Cs2Te3 (Cmc21) / an optimally tuned hybrid with spin-orbit coupling / computed band gap 1.4 eV